Simulation summary

YZrCu6 (space group Pmm2) / r2SCAN meta-GGA / mean Bader charge on yttrium atoms 1.69 e / mean Bader charge on zirconium atoms 1.53 e / mean Bader charge on copper atoms -0.54 e
Pd9InGa2 (space group P4/mmm) / r2SCAN meta-GGA / Ga 4s orbital occupancy per atom 1.2 / mean energy of the filled gallium 4s states measured from the Fermi level -6.47 eV / Ga 4p orbital occupancy per atom 1.9 / mean energy of the filled gallium 4p states measured from the Fermi level -3.83 eV
AgRh$_{5}$Se$_{8}$ (space group No. 216) / r2SCAN meta-GGA / first-neighbor distance r(Rh–Se) 2.44 Å / first-neighbor distance r(Ag–Se) 2.54 Å
Mg$_{2}$TaPd$_{9}$ (space group No. 123) / r2SCAN meta-GGA / R at λ = 450 nm 58 % / R at λ = 550 nm 66 % / R at λ = 633 nm 64 % / R at λ = 650 nm 64 %
Ba2Ag3In4Sn (space group P-4m2) / r2SCAN meta-GGA / Ba 5p orbital occupancy per atom 6.0 / mean energy of the filled barium 5p states measured from the Fermi level -13.86 eV / Ag 4d orbital occupancy per atom 9.8 / mean energy of the filled silver 4d states measured from the Fermi level -4.94 eV / In 5s orbital occupancy per atom 1.4 / mean energy of the filled indium 5s states measured from the Fermi level -5.32 eV
Y$_{6}$Ge$_{2}$As$_{3}$Te (space group No. 12) / r²SCAN+rVV10 / mean imaginary part of the interband dielectric function from 800 to 2500 nm 15
NaGe(CO$_{3}$)(PO$_{4}$) (space group No. 11) / r2SCAN meta-GGA / electron effective mass for density of states calculations 0.71 m_e / N$_{c}$ at 300 K 1.5e+19 cm⁻³ / energy difference between the first and second conduction bands 0.90 eV / effective mass (holes) 31 m_e / density of states effective mass of holes 35 m_e / effective density of states for holes at T = 300 K 5.1e+21 cm⁻³
MgMnAu2 (space group Fm-3m) / r2SCAN meta-GGA / total DOS at the Fermi energy calculated with SOC 0.34 per eV per atom
Cu$_{5}$ZnGa$_{2}$ (space group No. 139) / r2SCAN meta-GGA / plasma frequency 8.06 eV / root mean square (RMS) electron velocity on the Fermi surface 11.8 ×10⁵ m/s / bulk resistivity × electron mean free path 9.17 ×10⁻¹⁶ Ω m² / plasma frequency along the direction where it is lowest 7.50 eV / maximum Drude plasma frequency 8.32 eV / product of resistivity and electron mean free path along the most favourable axis 8.57 ×10⁻¹⁶ Ω m²
HgZrSe$_{2}$ (space group No. 166) / r²SCAN+rVV10 / hull distance 42 meV atom⁻¹ / cohesive energy (E$_{coh}$) 4.17 eV/atom / ρ$_{calc}$ 6.95 g/cc / formation energy per atom including spin-orbit coupling -1.115 eV/atom
WO(AsO$_{4}$) (space group No. 15) / r²SCAN+U / first-neighbor distance r(As–O) 1.68 Å / first-neighbor distance r(W–O) 1.89 Å
ordered Sr$_{0.5}$Ca$_{0.5}$Mg$_{3}$ (space group No. 38) / r2SCAN meta-GGA / plasma frequency 4.49 eV / root mean square (RMS) electron velocity on the Fermi surface 6.06 ×10⁵ m/s / bulk resistivity × electron mean free path 15.6 ×10⁻¹⁶ Ω m² / plasma frequency along the direction where it is lowest 4.24 eV / maximum Drude plasma frequency 4.69 eV / product of resistivity and electron mean free path along the most favourable axis 14.4 ×10⁻¹⁶ Ω m²
Sr3Sc2Ge3O12 (space group Ia-3d) / r²SCAN shifted to the HSE06 gap / direct absorption onset at α = 10 μm⁻¹ 6.76 eV / linear absorption coefficient (direct transitions, 589 nm) 0.00 per μm / ideal PCE at 0.5 μm absorber thickness (direct transitions only) 0.0 %
SrCuO$_{2}$I (space group No. 63) / r2SCAN meta-GGA / effective mass of electrons along the crystallographic c axis 0.84 m_e / electron m* (∥ a) 1.6 m_e
Sr$_{2}$LaTi$_{2}$O$_{7}$ (space group No. 8) / r²SCAN+U / fractional change in magnetic moment per fractional change in volume 0.14 / bulk modulus 155 GPa
Pb$_{5}$Al$_{3}$F$_{19}$ (space group No. 108) / r2SCAN meta-GGA / slope of E$_{g}$ versus pressure -11.7 meV/GPa / calculated band gap volume deformation potential 0.47 eV / calculated direct band gap deformation potential ∂E$_{g}$,dir/∂ln V 0.61 eV / bulk modulus 40.3 GPa